HISS + transition-state theory with a kT/h prefactor predicts that a regular O atom near the interface of amorphous HfO2 on amorphous InGa3Zn2O8 (4.1 Å into the amorphous InGa3Zn2O8 from interface 1, total charge +1, reaction: O-H → H on another O, sought towards the channel's middle) (remark: one path at one site in one model; not checked against measurements) has a log10 of the zero-point-corrected forward rate per second (at 125 °C) of 10.4 and a log10 of the zero-point-corrected forward rate per second (at 400 °C) of 11.6.
HSE06 + transition-state theory with a kT/h prefactor gives regular O atom near the a-SiO2/a-InGaZnO4 interface (4.2 Å into the amorphous InGaZnO4 from interface 1, total charge +1, reaction: O-H → H on another O, sought towards the channel's middle) (remark: one path at one site in one model; the reactants have a lower arrangement; not checked against measurements) a log10 of the zero-point-corrected forward rate per second (at 125 °C) of 10.2 and a log10 of the zero-point-corrected forward rate per second (at 400 °C) of 11.5.
HSE06 + transition-state theory with a kT/h prefactor gives a regular Si-N bond near the interface of nitrided SiO2 on Si(001) (1.5 Å into the amorphous SiO2 from interface 1, total charge 0, reaction: Si-N + H2O → Si-OH + H-N) (remark: one path at one site in one model; not checked against measurements) a log10 of the zero-point-corrected forward rate per second (at 125 °C) of -1.9, a log10 of the zero-point-corrected forward rate per second (at 400 °C) of 4.4, a log10 of the zero-point-corrected reverse rate per second (at 125 °C) of 0.7 and a log10 of the zero-point-corrected reverse rate per second (at 400 °C) of 5.9.
r2SCAN + transition-state theory with a kT/h prefactor predicts that oxygen vacancy near the a-HfO2/a-InGaZn4O7 interface (0.2 Å into the amorphous HfO2 from interface 1, total charge +2, reaction: H in the O vacancy + H on a nearby anion → the vacancy + H2) (remark: one path at one site in one model; not checked against measurements) has a log10 of the zero-point-corrected forward rate per second (at 125 °C) of 2.7, a log10 of the zero-point-corrected forward rate per second (at 400 °C) of 7.1, a log10 of the zero-point-corrected reverse rate per second (at 125 °C) of -1.4 and a log10 of the zero-point-corrected reverse rate per second (at 400 °C) of 4.7.
HISS + transition-state theory with a kT/h prefactor predicts that a Si₂Ge≡Ge• centre near the SiO2/relaxed Si0.75Ge0.25(001) interface (0.9 Å into the Si0.75Ge0.25 from interface 1, total charge 0, reaction: Ge• + H2 → Ge-H + H) (remark: one path at one site in one model; the released atom ends up bonded, not free; an end point may not be fully relaxed; the same calculation in HSE06 missed its lab check) has a log10 of the zero-point-corrected forward rate per second (at 125 °C) of -3.0, a log10 of the zero-point-corrected forward rate per second (at 400 °C) of 3.8, a log10 of the zero-point-corrected reverse rate per second (at 125 °C) of 7.5 and a log10 of the zero-point-corrected reverse rate per second (at 400 °C) of 9.9.
r2SCAN + transition-state theory with a kT/h prefactor predicts that a dangling bond of C3≡Si• type near the SiO2/4H-SiC(11-20) interface (0.8 Å into the 4H-SiC from interface 2, total charge 0, reaction: Si-H → bare Si + H in a nearby bond) (remark: one path at one site in one model; the bonds that change differ from those named; an end point may not be fully relaxed; a higher saddle may be missing; more than one step, with one saddle converged; the same calculation in HSE06 missed its lab check) has a log10 of the zero-point-corrected forward rate per second (at 125 °C) of -40.3 and a log10 of the zero-point-corrected forward rate per second (at 400 °C) of -18.4.
HISS + transition-state theory with a kT/h prefactor gives a regular O atom near the interface of amorphous HfO2 on amorphous In2O3 (4.2 Å into the amorphous In2O3 from interface 2, total charge +1, reaction: O-H → H on another O, sought towards the channel's middle) (remark: one path at one site in one model; an end point may not be fully relaxed; may include a change elsewhere in the stack; the reactants have a lower arrangement; not checked against measurements) a log10 of the zero-point-corrected forward rate per second (at 125 °C) of 9.2 and a log10 of the zero-point-corrected forward rate per second (at 400 °C) of 10.9.
RPBE + transition-state theory with a kT/h prefactor gives a Ga DB (As_2O back-bonded) near Al2O3/GaAs(001) with Ga termination (0.8 Å into the GaAs from interface 1, the upper cation-terminated (001) face of GaAs against Al2O3, total charge 0, reaction: Ga-H → H in one of that atom's back bonds) (remark: one path at one site in one model; not checked against measurements) a log10 of the zero-point-corrected forward rate per second (at 125 °C) of -6.7, a log10 of the zero-point-corrected forward rate per second (at 400 °C) of 1.5, a log10 of the zero-point-corrected reverse rate per second (at 125 °C) of 9.4 and a log10 of the zero-point-corrected reverse rate per second (at 400 °C) of 11.1.
HISS + transition-state theory with a kT/h prefactor gives a Si dangling bond (backed by three Si) near the interface of Si2N2O on Si(001) (1.0 Å into the Si from interface 2, total charge -1, reaction: Si-H + H in a bond of the channel → bare Si + H2) (remark: one path at one site in one model; the bonds that change differ from those named; the same calculation in HSE06 missed its lab check) a log10 of the zero-point-corrected forward rate per second (at 125 °C) of -14.7 and a log10 of the zero-point-corrected forward rate per second (at 400 °C) of -3.2.
HISS + transition-state theory with a kT/h prefactor gives a dangling bond of N3≡Si• type near the Si3N4 interface with both polar faces of GaN (1.0 Å into the amorphous Si3N4 from interface 2, the N face, (000-1), of GaN against Si3N4, total charge 0, reaction: Si• + H2O → Si-OH + H) (remark: one path at one site in one model; the released atom ends up bonded, not free; not checked against measurements) a log10 of the zero-point-corrected forward rate per second (at 125 °C) of 6.1 and a log10 of the zero-point-corrected forward rate per second (at 400 °C) of 9.1.
RPBE + transition-state theory with a kT/h prefactor gives a trivalent silicon center (nearest neighbors: two Si, one O) near the interface in HfO2/Si(001) with an interfacial layer of nitrided SiO2 (0.4 Å into the Si from interface 4, the lower (001) face of Si against SiO2, total charge 0, reaction: Si• + H2 → Si-H + H) (remark: one path at one site in one model; the released atom ends up bonded, not free; more than one step, with one saddle converged; the same calculation in HSE06 missed its lab check) a log10 of the zero-point-corrected forward rate per second (at 125 °C) of -0.3 and a log10 of the zero-point-corrected forward rate per second (at 400 °C) of 5.3.
r2SCAN + transition-state theory with a kT/h prefactor predicts that a regular Ge-Ge bond near the nitrided GeO2/Ge(001) interface (1.1 Å into the Ge from interface 2, total charge 0, reaction: Ge-Ge + H2 → Ge-H + H-Ge) (remark: one path at one site in one model; not checked against measurements) has a log10 of the zero-point-corrected forward rate per second (at 125 °C) of -18.9, a log10 of the zero-point-corrected forward rate per second (at 400 °C) of -5.7, a log10 of the zero-point-corrected reverse rate per second (at 125 °C) of -8.1 and a log10 of the zero-point-corrected reverse rate per second (at 400 °C) of 0.7.
HSE06 + transition-state theory with a kT/h prefactor gives near-interface regular Al–O bond, a-ZrO2 on a-Al2O3 (1.0 Å into the amorphous Al2O3 from interface 1, total charge 0, reaction: among the atoms of Al-O + HF, a step that breaks Zr-F, Zr-F, O-Al, O-H and Al-O and forms O-H, Al-F and Al-F) (remark: one path at one site in one model; a more direct path may be much lower; an end point may not be fully relaxed; not checked against measurements) a log10 of the zero-point-corrected forward rate per second (at 125 °C) of -4.0, a log10 of the zero-point-corrected forward rate per second (at 400 °C) of 3.1, a log10 of the zero-point-corrected reverse rate per second (at 125 °C) of -6.8 and a log10 of the zero-point-corrected reverse rate per second (at 400 °C) of 1.5.
r2SCAN + transition-state theory with a kT/h prefactor gives an unsaturated bond on a Ga atom bonded to three As atoms, close to the interface of HfO2 on GaAs(110) (1.0 Å into the GaAs from interface 2, the lower (110) face of GaAs against HfO2, total charge +1, reaction: Ga-H + H in a bond of the channel → bare Ga + H2) (remark: one path at one site in one model; the bonds that change differ from those named; not checked against measurements) a log10 of the zero-point-corrected forward rate per second (at 125 °C) of 1.8, a log10 of the zero-point-corrected forward rate per second (at 400 °C) of 6.6, a log10 of the zero-point-corrected reverse rate per second (at 125 °C) of 5.6 and a log10 of the zero-point-corrected reverse rate per second (at 400 °C) of 8.8.
HSE06 + transition-state theory with a kT/h prefactor predicts that AsGaIn≡As• near Al2O3 on As-terminated In0.5Ga0.5As(001) (1.4 Å into the In0.5Ga0.5As from interface 2, the lower As-terminated (001) face of In0.5Ga0.5As against Al2O3, total charge 0, reaction: As-H → bare As + H in a nearby bond) (remark: one path at one site in one model; the bonds that change differ from those named; the reactants have a lower arrangement; not checked against measurements) has a log10 of the zero-point-corrected forward rate per second (at 125 °C) of 5.4 and a log10 of the zero-point-corrected forward rate per second (at 400 °C) of 8.7.
HISS + transition-state theory with a kT/h prefactor predicts that an O vacancy near the interface of amorphous HfO2 on amorphous SiO2 (2.7 Å into the amorphous HfO2 from interface 1, total charge +2, reaction: H in the O vacancy + H on a nearby anion → the vacancy + H2) (remark: one path at one site in one model; not checked against measurements) has a log10 of the zero-point-corrected forward rate per second (at 125 °C) of -3.3, a log10 of the zero-point-corrected forward rate per second (at 400 °C) of 3.6, a log10 of the zero-point-corrected reverse rate per second (at 125 °C) of 10.5 and a log10 of the zero-point-corrected reverse rate per second (at 400 °C) of 11.7.